{"compound": "carborundum", "space_group": "F4̄3m, cubic", "system": "uniaxial strain ε_zz, z ⊥ (100), ε_xx = ε_yy = ε_xy = 0", "method": "r2SCAN meta-GGA", "remark": "past the first instability in r2SCAN", "lowest phonon frequency (over a small supercell's wavevectors without the translations, negative if imaginary, at 33% tensile strain) [THz]": -3.51}